PBEsol0 gives MgCd3S4 [P-43m] a calculated electronic band gap of 3.26 eV.

PBEsol+DMFT predicts that the (0 1 0) surface of W3MoN4 [Pmn2_1, #31] (11.4 Å thick layer) has a calculated electronic band gap of 0.00 eV.